Q: What does r2SCAN with HSE06 band edges give for Hf2Ga3 on 6H-SiC(0001) (remark: this method failed its lab check)?
A: The n-type barrier height is 0.79 eV and the p-type barrier height is 2.12 eV.